First-principles data

When a (1 1 1̄) slab of Ca₂Bi₂O₇ in C2/c is calculated with r2SCAN, the surface energy is 1.1 J/m2.
We ran HSE06 on BaPbO₂ in P2₁/c and found that its computed least direct gap is 3.04 eV and its computed band gap with spin-orbit coupling is 2.80 eV.
We ran HSE06 on Ruddlesden-Popper Sr₂TiO₄ and found that its computed least direct gap is 3.71 eV.
We ran r2SCAN on a (1 0 1) slab of Cu₃Se₂ in Imma and found that its work function is 5.2 eV.
When GdCo₂AsN in Cmcm is calculated with r2SCAN (remark: the magnetic order is undecided), the largest atomic moment is 6.92 μB, the magnetisation is 0.00 T, the size of the spin polarisation at Fermi level is 0.00 % and the lead of parallel spins over the best other order is -32 meV per magnetic atom.
We ran r2SCAN on MnGaO₃ in C2/m and found that its volume is 11 Å³/atom.
When the (107) surface of Y3Ni8Ge8 in P4/mmm (no spin) is calculated with r2SCAN, the surface energy is 1.2 J/m2.
We ran r2SCAN on KTa₄Si₈N₁₆ in P6̄m2 and found that its bulk modulus is 96 GPa.
When K₂TiO₃ in Cmcm is calculated with HSE06, the computed band gap is 5.2 eV.
We ran r2SCAN on PbZr2O6 in Pc and found that its shear modulus is 73 GPa and its Young's modulus is 189 GPa.
We ran r²SCAN+rVV10 on the (201) surface of Sb2SiSe4 in P42/m and found that its surface energy is 0.3 J/m2.
We ran PBEsol on MgZr₂Nb₂Al₅ in R3̄m (compare: mixture) and found that its band gap in PBEsol is 0.00 eV.
When Al4(P2S6)3 in C2 is calculated with r²SCAN+rVV10, the density is 2.53 g/cm³, the energy above competing phases is -15 meV/atom and the cohesive energy is 3.89 eV/atom.
When SrY₂Sc₂Si₂S in P4/mmm is calculated with r2SCAN, the shear modulus is 45 GPa and the Young's modulus is 111 GPa.
We ran r2SCAN on NiTh₅O₈ in P3̄m1 (remark: without spin-orbit coupling) and found that its computed band gap is 0.0 eV.
We ran r2SCAN on a (112̄0) slab of PrWN₃ in R3c (another cut) and found that its surface energy is 1.5 J/m2.
We ran r2SCAN on ordered Ga₀.₅Al₀.₅BO₃ in P2/c and found that its shear modulus is 133 GPa and its Young's modulus is 333 GPa.
When Ti₂MoHg in Fm3̄m is calculated with r²SCAN+rVV10, the shear modulus is 54 GPa and the Young's modulus is 145 GPa.
When Ni6PtGe in Fm-3m is calculated with r2SCAN, the net moment is 0.5 μB/atom.
We ran r2SCAN on LaCoN in P42/mmc and found that its largest atomic moment is 1.41 μB, its magnetisation is 0.00 T, its size of the spin polarisation at Fermi level is 0.00 % and its lead of parallel spins over the best other order is -8 meV per magnetic atom.
When Be₁₁PtSe₁₂ in Pmna is calculated with r²SCANh, the computed band gap is 0.3 eV.
We ran r²SCAN+rVV10 on a (112̄0) slab of Sr₃Ca₂As₃ in P6₃/mcm and found that its surface energy is 0.8 J/m2.
We ran r2SCAN on ZnAl₂GeAs₄ in P4̄2m and found that its computed band gap is 0.1 eV.
We ran revTPSS on Ni₂Se in P4/nmm and found that its density is 8.58 g/cm³ and its states at Fermi level is 0.88 per eV per atom.